Bi2 Nb3 (I4/mmm, #139) / PBEsol with the coupling to phonons / γ: 11.29 mJ/(mol K²)
Ac1 In1 La2 (P4/mmm, #123) / PBEsol with the coupling to phonons / γ: 35.39 mJ/(mol K²)
Sn2 Sr1 (P6₃/mmc, #194) / PBEsol with the coupling to phonons / γ: 3.21 mJ/(mol K²)
sodium zinc antimonide (P4/nmm, #129) / PBEsol with the coupling to phonons / γ: 1.72 mJ/(mol K²)